Computed values

Within r2SCAN, an In atom (bonded to 5 O at 2.03 to 2.18 Å) in amorphous In-Zn oxide (In:Zn = 5:1) (defect-free, quenched sample 1) (remark: such values missed their lab check, which had only other elements; a learned potential made the glass) is found to have a QCC C_Q for In-115 of -235 MHz and a η (EFG) of 0.18.
Within ωB97M-V/SMD//B3LYP-D4, rupture of the silicon–carbon bond of the low-k organosilicate model compound SiF<sub>3</sub>-CH<sub>3</sub> by the HF<sub>2</sub>⁻ anion in an aqueous medium (1 further explicit water, etchant at 1 mol/L, associative path) (remark: this method missed its lab check; B3LYP-D4 and ωB97M-V disagree, so the saddle may be misplaced; with so few waters the separated reactants lie too high, so the etchant seems too reactive) is found to have a Gibbs energy of activation at 25 °C taken as the largest increase from the reactants or any preceding minimum of 120.5 kJ mol⁻¹, a common logarithm of the transition-state theory (TST) rate per bond per second in 1 molar etchant at 25 °C of -8.3 and a log_10 of the second-order transition-state theory rate constant per bond in M⁻¹ s⁻¹ (25 °C, dilute limit) of -8.3.
Within LAK on r2SCAN geometries, an O atom (bonded to 4 Zn; 3.45 Å from the defect) at an O vacancy holding two H (charge +2; as one H on metal and a hydroxyl; the missing O was bonded to 1 In, 1 Ga and 2 Zn; nearest metals Ga at 1.8 Å, Zn at 2.1 Å, In at 2.3 Å, Zn at 2.5 Å and Zn at 3.3 Å) in non-crystalline InGaZnO<sub>4</sub> formed by cooling at 270 kelvin per picosecond (remark: such values missed their lab check; a learned potential made the glass) is found to have a ¹⁷O quadrupolar coupling constant C_Q of 3.88 MHz.
Within DD-PBE0 on r2SCAN geometries, an additional lanthanum atom in an amorphous SiOCN matrix containing 11% hydrogen (averaged over the lowest-energy site in each cell) (remark: not checked against measurements; the glass is a bond-switching model) is found to have a (3+/1+) CTL above the VBM of 2.50 eV.
Within PBEsol on r2SCAN geometries, Nb_Ti in a-TiN (site average) (remark: not checked against measurements; a learned potential made the glass) is found to have an energy of substitution with Nb and Ti chemical potentials taken from the bulk elements of 1.01 eV.
wurtzite AlN with Ca on 16.7% of the cation sites and Hf on 16.7% of the cation sites ((0001) film at +1% biaxial strain, one quasi-random Al32Ca8Hf8N48 cell) was studied in r2SCAN+rVV10 (remark: this method missed its lab check), where its high-frequency dielectric constant perpendicular to the c axis equals 4.96 and its high-frequency relative permittivity ε<sub>∞</sub> along c equals 5.14.
the F-43m SiGe host with phosphorus incorporated at 3.12% of the silicon lattice positions (7.3×10²⁰ cm⁻³) (atomically ordered alloy, neutral dopants on a regular lattice, r2SCAN cell of the dopant-free crystal, SOC off) was studied in TASK on r2SCAN geometries (remark: not checked against measurements), where its E<sub>F</sub> − E<sub>CBM</sub> of the pure host at equal electron concentration with a homogeneous compensating background charge equals 0.239 eV.
Pt_Pd in a penta-PdSe<sub>2</sub> single layer without substrate was studied in HSE06 (remark: a hybrid suits the metal reservoir poorly; not checked against measurements), where its formation energy when neutral (from fcc Pt and fcc Pd) equals -0.05 eV.
Within r2SCAN, substitutional silicon on the lithium site in ferroelectric TaLiO<sub>3</sub> is found to have a nearest-neighbor Si-O distance (charge state +3) of 1.79 angstrom and a Si dopant offset from the lattice site at q = +3 of 0.27 angstrom.
Within r2SCAN ΔSCF on r2SCAN+rVV10 geometries, a Mo atom (in ClMoO2; bonded to 2 O and Cl, and to Ge of the surface) of the adsorbed product of the step Ge-H* + MoO2Cl2 → Ge-MoO2Cl* + HCl on H-covered Ge(100)-p(2×1) with all dimers doubly occupied (one H per dimer Ge) (surface concentration Γ = 0.78 nm⁻²) (remark: not checked against measurements; the product may have lower forms; less sure for a transition metal in a compound) is found to have an initial-state effect on the Mo 3d5/2 XPS shift from Mo bound to 2 O and 2 Cl in the free MoO<sub>2</sub>Cl<sub>2</sub> molecule of -1.34 eV.
Within PBEsol, the anatase phase of TiO<sub>2</sub> ((001)-oriented film under +3% biaxial strain, space group P41212) (remark: not checked against measurements) is found to have a strain energy with respect to the stress-free structure of 53.4 meV per formula unit and a mean biaxial stress (negative if compressive) of 7.8 GPa.
the vapor-phase ligand metathesis of MoF6 with AlCl3 giving MoClF5 and AlCl2F was studied in r2SCAN-D4//ωB97X-D3(BJ) (remark: not checked against measurements), where its molar reaction enthalpy Δ<sub>r</sub>H at T = 298 K equals 4.2 kJ mol⁻¹.
Within LDA, polar orthorhombic (Pca21) Hf<sub>0.5</sub>Zr<sub>0.5</sub>O<sub>2</sub> with Mg on 3.12% of the cation sites and compensating vacancies on 1.56% of the O sites (biaxially strained (-2%) (111) film, one Zr<sub>16</sub>Hf<sub>15</sub>MgO<sub>63</sub> special quasi-random supercell, monodomain state, direction 1 the long axis and direction 3 the polar axis, with P measured from fluorite) (remark: not checked against measurements) is found to have an effective thin-film piezoelectric coefficient d<sub>33</sub>,f (substrate-clamped, along the surface normal) of -2.82 pm/V.
atomic chlorine overlayer on the cobalt (0001) surface (periodic surface cell of 0.85 square nanometres) was studied in r2SCAN+rVV10//rev-vdW-DF2 (remark: not checked against measurements; its magnetic state may differ from rev-vdW-DF2's), where its E<sub>form</sub> per adsorbate (mean, 14.1 nm⁻², Cl<sub>2</sub>(g) reference) equals -1.40 eV.
Within B3LYP-D4/C-PCM, the second intermediate in the aqueous cleavage of the Si-O bond of Si(OH)3-OSi(OH)3 (a cluster model of SiO2) by HF with HCl (3 further explicit waters, etchant at 1 mol/L, its parts already together, associative path; at this point: adduct) is found to have a d(Si–O) for the bond to the leaving group of 1.895 angstrom, a Si-F bond length (entering group) of 1.689 angstrom and an angle between the newly bound group and the leaving group at the reaction center of 178 degrees.
Within rev-vdW-DF2 on r2SCAN+rVV10 geometries, the reaction Al-O + H2O → Al-OH + H-O of one molecule with one Al-O bond in amorphous phase of HfAl<sub>2</sub>O<sub>5</sub> (at a representative 1.75 Å Al–O bond, with the attacked Al coordinated by 4 O, and the leaving O by 1 Al and 2 Hf at 96° and 126° to that bond) (remark: the same calculation in r2SCAN+rVV10 missed its lab check on reaction energies; a learned potential made the glass; other bonds change too; the search is unsure in glasses with a metal; the attacked bond doesn't fully break; includes a lasting rearrangement of the glass) is found to have a ΔE<sub>rxn</sub> (vs. free molecule + empty glass, negative = favourable) of 0.44 eV.
F on O's site next to Ti on Hf's site in HfSiO4 in I41/amd (charge +1, Cs symmetry, local vibrational mode: the only one, mainly a stretch of Si-F, in a phonon gap) was studied in r2SCAN, where its fractional contribution of the defect's fluorine atom to the kinetic energy of the mode equals 0.53, its mode KE fraction on one Si (1.65 Å from defect F) equals 0.35 and its tilt of the defect F atom's oscillation direction away from the c-axis equals 62 degrees.
Within r2SCAN+rVV10, wurtzite ZnO with Mg on 66.7% of the cation sites ((0001) film at 0% biaxial strain, one quasi-random Mg32Zn16O48 cell) is found to have a mean Bader charge on Mg atoms of 1.73 e, a mean Bader charge on Zn atoms of 1.26 e and a mean Bader charge on O atoms of -1.58 e.
Within r2SCAN+rVV10, tetragonal P42/nmc HfO<sub>2</sub> with Al substituting 6.25% of the cation sites and charge-compensating vacancies on 1.56% of the O sites (polar-phase (111) in-plane lattice, ε<sub>∥</sub> = +1%, this phase in its lowest-energy epitaxial orientation, single quasirandom Hf<sub>30</sub>Al<sub>2</sub>O<sub>63</sub> supercell) (remark: the tetragonal cell is distorted, and is tetragonal only on average) is found to have an ECN of Al of 4.0, a mean bond distance of Al to its bonded neighbours of 1.802 angstrom, an ECN of Hf of 6.4, a mean bond distance of Hf to its bonded neighbours of 2.129 angstrom, an ECN of O of 3.1 and a mean bond distance of O to its bonded neighbours of 2.102 angstrom.
Within ωB97M-V//ωB97X-D3(BJ), the fragmentation of LuO into lutetium and oxygen atoms in the vapor phase (remark: not checked against measurements; includes a large, rough spin-orbit shift; an atom's spin-orbit lowering may be too small) is found to have a BDE(0 K) of 6.50 eV.
Within scalar-relativistic r2SCAN, an isolated pair of neutral Ga and Zr atoms (lowest electronic state found, spin-unrestricted) is found to have a net number of unpaired electrons at 1.3 Å of 1, a net number of unpaired electrons at 1.4 Å of 1, a net number of unpaired electrons at 1.5 Å of 1, a net number of unpaired electrons at 1.6 Å of 1, a net number of unpaired electrons at 1.8 Å of 1 and a net number of unpaired electrons at 2 Å of 5.
A pair made of hydrogen in an interstitial position and a silicon-on-nitrogen antisite defect in beta-Si<sub>3</sub>N<sub>4</sub> (charge +1, spin 1/2, on the N site with 3 Si at a mean 1.74 Å, about Cs symmetry, nucleus: Si with 4 N at 1.68 to 1.97 Å and 1 Si at 2.36 Å, 2.36 Å from the atom with the most spin) was studied in HSE06 (remark: this charge is never the stable one), where its N↑ − N↓ in the atom's Voronoi cell equals 0.128 electrons, its p contribution to the site's PAW-sphere spin magnetisation equals 0.030 electrons and its N<sub>d</sub>↑ − N<sub>d</sub>↓ in the atom's PAW sphere equals 0.029 electrons.
Within r2SCAN-D4//ωB97X-D3(BJ), gaseous GaCl(NEt2) (name: chloro(diethylamido)gallium) (remark: not checked against measurements; the ion is at best metastable) is found to have an ionization energy (adiabatic) of 6.75 eV.
Co at the Ir(111)/α-quartz SiO<sub>2</sub>(0001) coincidence interface with O-terminated SiO<sub>2</sub> (Γ = 1/0.83 atoms/nm², 13:4 interface supercell, twisted by 13.9°, SiO<sub>2</sub> lattice strained -0.4% and -0.4%) was studied in RPBE (remark: not checked against measurements; an idealized interface, with no sites tried inside the SiO2; the partner has distorted), where its segregation energy at the most stable site, relative to a substitutional site in bulk Ir (negative = favorable segregation) equals -0.28 eV.
Within rev-vdW-DF2//r2SCAN+rVV10, HF adsorbed on zinc-blende ZnS(110), with one H2S for each top Zn, a third of them split into SH and H (molecular adsorption, coverage 0.82 nm⁻²) (remark: not checked against measurements; the surface is metastable, as it has a lower form) is found to have an E<sub>slab</sub>+ads − E<sub>slab</sub> − E<sub>ads</sub>,free of -0.52 eV.
Within HSE06 on r2SCAN geometries, a Zn atom (neighbours O at 1.88, 1.97 and 2.04 Å; nearest metal Zn at 2.82 Å; 2.09 Å from the defect) at an O vacancy (charge +1; the missing O was bonded to 1 In, 1 Ga and 2 Zn; nearest metals Zn at 2.1 Å, Zn at 2.1 Å, In at 2.5 Å, Ga at 2.9 Å and Ga at 3.2 Å) in amorphous In-Ga-Zn-O (In:Ga:Zn = 3:1:2) (remark: not checked against measurements; a learned potential made the glass; it may ionize in a larger cell; the isotropic part lacks core polarization; this form is never the stable one in HSE06) is found to have an isotropic ⁶⁷Zn hyperfine coupling constant of 178 MHz, a zinc-67 principal hyperfine parameter A of smallest magnitude of 170 MHz, a principal value of A(⁶⁷Zn) with the second-largest magnitude of 171 MHz and a principal ⁶⁷Zn HFCC (largest in magnitude) of 192 MHz.
Within PBE0-D3(BJ)//ωB97X-D3(BJ), the electron-induced fragmentation of gas-phase NbO into O⁺, a neutral niobium atom and 2 outgoing electrons (remark: not checked against measurements) is found to have a thermochemical threshold at 0 K of 21.16 eV.
Within harmonic transition-state theory on RPBE//rev-vdW-DF2, cyclo[C(CH<sub>2</sub>CH<sub>3</sub>)CH<sub>2</sub>CH<sub>2</sub>CH<sub>2</sub>CH<sub>2</sub>]* → cyclo[C(CH<sub>2</sub>CH<sub>3</sub>)CH<sub>2</sub>CH<sub>2</sub>CH<sub>2</sub>CH]* + H* on Ni(111) is found to have a log10(k<sub>1</sub>/s⁻¹), forward step, T = 200 °C of 7.6, a log10(k<sub>1</sub>/s⁻¹), forward step, T = 300 °C of 8.6, a log10(k<sub>1</sub>/s⁻¹), forward step, T = 400 °C of 9.2 and a log10(k<sub>rev</sub>/s⁻¹) at 300 °C, per site at unit coverages of 5.7.
Si–O bond scission in aqueous SiF<sub>3</sub>-OSi(OH)<sub>3</sub>, a molecular model of SiO<sub>2</sub>, by H2O with the aid of NH<sub>3</sub> (explicit solvation by 3 further H2O, 1 mol dm⁻³ etchant, by an associative mechanism) was studied in ωB97M-V/C-PCM//B3LYP-D4 (remark: this method missed its lab check), where its relative free energy ΔG of the adduct INT3 at 25 °C with the separated reactants as reference equals -20.6 kJ mol⁻¹, its Gibbs free energy change at 25 °C from the separated reactants to transition state 4 (in which 3 H transfers occur) equals 26.3 kJ mol⁻¹, its G(INT4, adduct) − G(separated reactants) at 25 °C equals 8.1 kJ mol⁻¹, its G<sub>rel</sub> of the 5th TS (Si-O bond scission, T = 25 °C, referenced to separated reactants) equals 15.9 kJ mol⁻¹ and its ΔG(separated reactants → product complex) at 25 °C equals -34.3 kJ mol⁻¹.
Within CCSD(T)//ωB97X-D3(BJ), the gas-phase dissociative electron attachment e⁻ + HfMe2 → HfMe + CH3⁻ (remark: not checked against measurements; the spin-orbit correction may lower a closed shell slightly too much) is found to have a thermochemical threshold at 0 K of 2.99 eV.
Within LDA, wurtzite-type GaN containing Ti at 12.5% of cation sites and charge-balancing cation vacancies at 4.17% of cation sites (cell and ions relaxed to zero stress, single Ga<sub>40</sub>Ti<sub>6</sub>N<sub>48</sub> SQS cell) (remark: the same calculation in HSE06 missed its lab check) is found to have a calculated energy gap (counting any defect levels) of 1.67 eV.
the gas-phase dissociation ZnMe2 → ZnMe + CH3 was studied in r2SCAN-D4//ωB97X-D3(BJ) (remark: not checked against measurements), where its BDE(0 K) equals 2.94 eV.